Ni8Co4Mn (C2/m), (100) surface, 11.7 Å film by DFT (PBEsol) → work function φ 4.63 eV